Calculated properties

When AlCl3 adsorbed on Ru(0001) is calculated with rev-vdW-DF2 (remark: some starts fell apart, so it may be short-lived), the shortest bond from adsorbate Al to surface Ru is 2.49 Å, the shortest bond from adsorbate Cl to surface Ru is 2.47 Å and the longest Al-Cl bond length within the adsorbate is 2.29 Å. When AlH2(Me-amd) adsorbed on Al-terminated RuAl(100) (Me-amd: N,N'-dimethylacetamidinate) is calculated with rev-vdW-DF2, the shortest bond from adsorbate Al to surface Ru is 2.51 Å, the shortest bond from adsorbate Al to surface Al is 2.53 Å, the shortest bond from adsorbate N to surface Al is 2.07 Å, the shortest bond from adsorbate H to surface Al is 1.82 Å, the Al-N bond length within the adsorbate is 1.90 Å and the longest C-N bond length within the adsorbate is 1.47 Å.